DFT results

At the GGA-PBEsol level, Mn4FeCo3Al4 (space group I4mm, tetragonal) shows an energy of mixing from MnFeAl and MnCoAl in the P4/nmm structure of -17.50 meV/atom, a Poisson's ratio (Hill average) of 0.255, a longitudinal speed of sound in a polycrystal of 7.229 km/s, a transverse speed of sound in a polycrystal of 4.146 km/s and an elastic Debye temperature of 611.2 K.